Simulation summary

Within DFT-HSE06, the point defect Os_Si in β-silicon nitride (P6_3/m) (charge +2, spin 1, about Cs symmetry, nucleus: Si with 4 N at 1.71 to 1.79 Å, 3.1 Å from the atom with the most spin, mean of 2 alike) (remark: the ground state is unsure; the isotropic part lacks core polarization) is found to have a ²⁹Si isotropic hyperfine coupling constant of -6.28 MHz and a b(²⁹Si) (A∥ = a + 2b) of -0.96 MHz.

Within HSE06-D3//r2SCAN+rVV10, adsorption structure of O2 on bare, non-hydroxylated m-ZrO2(001) (coverage 0.93 per nm², intact) (remark: not checked against measurements; the surface is metastable, as it has a lower form) is found to have an Ead (negative values indicate attraction to the surface) of -0.17 eV.

Within HSE06 on r2SCAN geometries, sulfur-doped SiGe (F-43m) with a dopant concentration of 3.7×10²⁰ atoms/cm³ (1.56% of the germanium replaced) (ordered alloy, periodic array of neutral dopants, at the undoped r2SCAN lattice, site symmetry -43m, no spin-orbit coupling) (remark: not checked against measurements; another form is close in energy, and other methods may prefer it; its carriers are neither clearly free nor bound) is found to have a calculated lowest unoccupied minus highest occupied band energy in the doped supercell over the k-point set of 0.164 eV.

Within DFT-r2SCAN, an In atom (bonded to 5 O at 2.06 to 2.17 Å) in amorphous phase of In-Ga-Zn-O with 3:2:1 cation stoichiometry (defect-free, quenched sample 3) (remark: such values missed their lab check, which had only other elements; a learned potential made the glass) is found to have a ¹¹⁵In C_Q of 148 MHz and an asymmetry parameter η of the electric field gradient tensor of 0.63.

Within harmonic transition-state theory on r2SCAN+rVV10//rev-vdW-DF2, the reaction Ti(N(CH3)2)3(Cp)* + H* → Ti(N(CH3)2)3* + CpH* on Si/Ti-terminated C54-TiSi2(131) (axes a < b < c) (remark: the same calculation in rev-vdW-DF2 missed its lab check on barriers; only an estimate, as no saddle converged) is found to have a base-10 logarithm of the per-site reverse rate constant in s⁻¹ at 300 °C and unit coverages of -7.2.

Within transition-state theory on rev-vdW-DF2 with r2SCAN+rVV10's prefactor, a single platinum adatom on a bare ZrN(100) surface (remark: the same calculation in r2SCAN+rVV10 missed its lab check on barriers; the program warned about an electronic state) is found to have a hopping rate per path in the easiest direction at 25 °C of 4.1e+08 s⁻¹, a hopping rate per path in the easiest direction at 100 °C of 2.1e+09 s⁻¹, a hopping rate per path in the easiest direction at 250 °C of 1.4e+10 s⁻¹ and a hopping rate per path in the easiest direction at 400 °C of 3.8e+10 s⁻¹.

An O atom (bonded to 1 Ga and 2 Zn; 3.44 Å from the defect) at an O vacancy with one H 3.9 Å away (charge -1; as H on metal; the missing O was bonded to 3 Ga; the metals nearest to the vacant site are Ga at 1.3 Å, Ga at 1.5 Å, Zn at 1.8 Å, Zn at 3.2 Å and Zn at 3.3 Å) in non-crystalline Ga-Zn oxide of metal composition Ga:Zn = 1:1 was studied in DFT-r2SCAN (remark: not checked against measurements; a learned potential made the glass; metals trap two of the electrons; without the cell's charged background, about 0.2 eV higher per unit of positive charge; with the core hole its sign may differ), where its O 1s binding energy shift without final-state effects, relative to the O average in the defect-free film equals -0.81 eV and its initial-state ΔBE(O 1s) vs. the same atom without the defect equals -0.44 eV.

Within DD-PBE0 on HSE06 geometries, Ga on As's site next to N on As's site in zinc-blende GaAs (F-43m) (charge -1, spin 1/2, about C1 symmetry) is found to have a net unpaired spin on all arsenic atoms combined of 0.40 electrons, a net unpaired spin on all gallium atoms combined of 0.60 electrons and a net unpaired spin on all nitrogen atoms combined of 0.00 electrons.

the aqueous Sn(OH)3-OSn(OH)3 + H3PO4 reaction (Sn–O cleavage, SnO2 cluster model) (1 further explicit water, etchant at 1 mol/L, a path on which the metal first binds the new group) was studied in r2SCAN-D4/SMD//B3LYP-D4 (remark: this method missed its lab check; in ωB97M-V/SMD it lies below a neighboring minimum, so is no barrier from that side; includes the metal's uptake of water; the metal may hold too few waters; forms with a further bridge, which can be much lower, were left out), where its activation free energy from the separated reactants to the first transition state (Sn–O bond formation) at 25 °C equals -41.8 kJ/mol and its relative Gibbs energy of TS3 (Sn-O scission, 25 °C, separated reactants = 0) equals -38.7 kJ/mol.

The point defect Ag_i in Mg3CdTe4 (P-43m) (an ordered alloy) was studied in DD-RSH-CAM (remark: the guest may have taken a host atom's site), where its closest silver–tellurium distance, charge state -1 equals 2.72 Å.

An O atom (bonded to 3 In and 1 Zn; 3.51 Å from the defect) (the higher in coupling of 2 such) at an O vacancy holding one H (charge -1; as H on metal; the missing O was bonded to 3 In; nearest metals In at 1.8 Å, In at 2.1 Å, In at 2.7 Å, In at 3.5 Å and In at 3.6 Å) in non-crystalline In-Zn oxide of metal composition In:Zn = 2:1 was studied in LAK on r2SCAN geometries (remark: such values missed their lab check; a learned potential made the glass; it may ionize in a larger cell; metals trap two of the electrons, and in HSE06 such forms are almost never as stable as charge +1), where its C_Q(¹⁷O) equals 3.16 MHz.

Within PBE0-D3(BJ)//ωB97X-D3(BJ), the gas-phase dissociative electron attachment e⁻ + BMe3(NHMe2) → BMe2(NHMe2) + CH3⁻ (remark: not checked against measurements) is found to have a thermodynamic energy threshold E_thr at 0 K of 3.99 eV.